Simulation summary

Compound, Symmetry, Method, Shear modulus μ [GPa], Young's modulus E [GPa], Poisson's ratio (μ), ρ_calc [g/cc], Bulk modulus B [GPa], Universal anisotropy index A^U
Cu9In4, P-43m, r²SCAN, 54.5, 142, 0.30, 9.11, 121, 0.00